Computed values

- Pd at the Σ5 (001) twist grain boundary in bcc Mo, one solute atom per 0.99 nm²: RPBE (remark: only its sign in r2SCAN was checked against measurements) Rice-Wang change in the work of separation per solute atom (negative if embrittling) (solute at its most stable site on either fracture surface) -0.98 eV
- Ta-doped Σ7(111) twist grain boundary in fcc Cu, one solute per 1.16 nm² of boundary area: GGA-PBEsol (remark: only its sign in r2SCAN was checked against measurements) Rice-Wang change in the work of separation per solute atom (negative if embrittling) (solute at its most stable site on either fracture surface) 0.08 eV